First-principles data

BaF2 (Fm-3m) (CaF2 prototype, tensile axis ∥ [111], all other σij = 0) was studied in r2SCAN meta-GGA (remark: not checked against measurements), where its engineering strain at the peak of the tensile stress–strain curve equals 15 %.
RhSi (P213) (B20 structure, uniaxial tension along [111]) was studied in DFT (PBEsol) (remark: not checked against measurements), where its engineering strain at the peak of the tensile stress–strain curve equals 25 %.
ZrN (Fm-3m) (tensile loading in the [110] direction, uniaxial stress state) was studied in r2SCAN meta-GGA (remark: not checked against measurements; in r2SCAN an instability sets in before the peak), where its engineering strain at the peak of the tensile stress–strain curve equals 37.5 %.